Calculated properties

| compound | symmetry | system | method | density of states within about 0.2 eV of the Fermi level [states/eV per atom] |
|---|---|---|---|---|
| PtNi4CuAl4(0 1 0) surface | Amm2, #38 | film thickness 5.7 Å | DFT-HSE06 | 0.423 |